crystal; system; theory; remark; mixing energy relative to isostructural B₂CSe and B₂CS sheets [meV/atom]
B₄C₂SeS; two-dimensional (2D) nanosheet; revTPSS; doubtful: it includes the strain energy of another functional's geometry; -4.810